Task: estimate the r2SCAN result for the Na-Rb-Ag-Bi compound Na<sub>3</sub>RbAg<sub>2</sub>Bi<sub>2</sub> (space group Pm, monoclinic).
Answer: mean interatomic distance between sodium and its 15 nearest neighbouring atoms 3.778 Å